First-principles data

The etch step (*Ge)GeF3 + HF(g) → *GeH + GeF4(g) (HF breaking the last Ge-Ge back bond; once the site has reacted with 2 F2) on Ge(110) with a monolayer of F (one on each outermost Ge atom) (lateral cell size: 1.36 nm²) was studied in RPBE//r²SCAN+rVV10 (remark: not checked against measurements), where its adsorption energy before reaction (negative if bound) equals 0.02 eV.